DFT results

compound & functional & remark & result \\
\hline
Xe(100) [Fm$\bar{3}$m]/SnO$_2$(100) [P4$_2$/mnm] interface & r2SCAN+rVV10 & - & work of separation W$_{sep}$ 0.149 J/m2; closest atomic contact across the interface 3.33 Å; interface dipole Δ -0.222 eV \\
YNiSb(110) [F$\bar{4}$3m]/RbAgO(101) [I4/mmm] interface & r2SCAN+rVV10 & - & work of separation W$_{sep}$ 1.30 J/m2; closest atomic contact across the interface 2.06 Å; interface dipole Δ 2.70 eV \\
CoSi$_2$(111) [Fm$\bar{3}$m]/VH$_2$(111) [Fm$\bar{3}$m] interface & r2SCAN+rVV10 & - & work of separation W$_{sep}$ 2.09 J/m2; closest atomic contact across the interface 1.78 Å; ΔΦ (CoSi$_2$ relative to VH$_2$) 0.580 eV \\
I4/mcm SrS2(001) on P63/mmc MoTe2(0001) & r2SCAN+rVV10 & - & work of separation W$_{sep}$ 0.258 J/m2; closest atomic contact across the interface 3.46 Å; interface dipole Δ 0.184 eV \\
Mo(110) [Im$\bar{3}$m]/HfO$_2$(110) [Pca2$_1$] interface, fit 3 & r2SCAN+rVV10 & this method failed a lab check: work of separation & work of separation W$_{sep}$ 2.11 J/m2 \\
Si$_3$Ge(110) [P$\bar{4}$m2] [diamond structure (100)]/Ba$_3$W$_2$O$_9$(11$\bar{2}$3) [R$\bar{3}$c] interface & r2SCAN+rVV10 & - & work of separation W$_{sep}$ 0.473 J/m2; closest atomic contact across the interface 1.67 Å; interface dipole Δ 1.47 eV \\
ThOSe(001) [P4/nmm]/CaSe(100) [Fm$\bar{3}$m] interface, fit 2 & r2SCAN+rVV10 & - & work of separation W$_{sep}$ 0.316 J/m2; closest atomic contact across the interface 3.40 Å; interface dipole Δ 0.228 eV \\
La$_2$O$_3$(0001) [P$\bar{3}$m1]/Tb$_2$O$_2$Te(101) [I4/mmm] interface & r2SCAN+rVV10 & - & work of separation W$_{sep}$ 0.995 J/m2; closest atomic contact across the interface 2.27 Å; interface dipole Δ 0.712 eV \\
LiCl(100) [Fm$\bar{3}$m]/HfS$_2$(0001) [P$\bar{3}$m1] interface & r2SCAN+rVV10 & - & work of separation W$_{sep}$ 0.211 J/m2; closest atomic contact across the interface 3.33 Å; interface dipole Δ -0.0310 eV \\
film of Li(110) on C-terminated Ti$_3$AlC(001) (antiperovskite structure) & r2SCAN+rVV10 & - & work of separation W$_{sep}$ 1.95 J/m2; work of adhesion W$_{ad}$ (at most 2γ_metal) 1.10 J/m2; wetting angle 0 degrees; interfacial separation 2.05 Å \\
ZrSiO$_4$(110) [I4$_1$/amd]/FeGa$_3$(101) [P4$_2$/mnm] interface & r2SCAN+rVV10 & - & work of separation W$_{sep}$ 1.09 J/m2; closest atomic contact across the interface 1.92 Å; interface dipole Δ 0.490 eV \\
MgV$_2$O$_6$(001) [C2/m]/TiO$_2$(101) [P4$_2$/mnm] interface & r2SCAN+rVV10 & - & work of separation W$_{sep}$ 1.66 J/m2; closest atomic contact across the interface 1.88 Å; interface dipole Δ -1.29 eV \\
MoS$_2$(0001) [R3m]/PbF$_2$(111) [Fm$\bar{3}$m] interface & r2SCAN+rVV10 & - & work of separation W$_{sep}$ 0.301 J/m2; closest atomic contact across the interface 3.06 Å; interface dipole Δ -0.179 eV \\
CuAlS$_2$(101) [I$\bar{4}$2d]/HfS$_2$(0001) [P$\bar{3}$m1] interface & r2SCAN+rVV10 & - & work of separation W$_{sep}$ 0.233 J/m2; closest atomic contact across the interface 2.28 Å; interface dipole Δ 0.197 eV \\
Sr$_4$As$_2$O(001) [I4/mmm]/MgWO$_4$(010) [P2/c] interface & r2SCAN+rVV10 & - & work of separation W$_{sep}$ 1.16 J/m2; closest atomic contact across the interface 2.56 Å; interface dipole Δ -0.553 eV \\
Cu$_3$Au(110) [Pm$\bar{3}$m]/ScVO$_4$(101) [I4$_1$/amd] interface & r2SCAN+rVV10 & this method failed a lab check: work of separation & work of separation W$_{sep}$ 1.17 J/m2 \\